Simulation summary

Ca₄Mg [P-42₁c], (001)-oriented surface, 15.4 Å film
functional: MVS
work function: 2.8 eV

BaCuCrAs₂ [I-4m2], (100)-oriented surface, 8.1 Å film
functional: DFT-LDA
work function: 3.8 eV